DFT results

Task: estimate the r2SCAN result for an O atom (bonded to 3 Ga; 2.89 Å from the defect) at an O vacancy holding one H (charge -1; as H on metal; the missing O was bonded to 2 In and 1 Ga; nearest metals Zn at 1.5 Å, In at 1.9 Å, Zn at 2.1 Å, Zn at 2.6 Å and Ga at 3.0 Å) in a-InGaZnO₄ cooled at a rate of 270 × 10¹² K/s (remark: such values missed their lab check; a learned potential made the glass; metals trap two of the electrons, and in HSE06 such forms are almost never as stable as charge +1; includes a lasting rearrangement of the glass; the sign means little, as η is near 1).
Answer: quadrupole coupling C_Q of ¹⁷O -3.98 MHz and field-gradient asymmetry η 0.92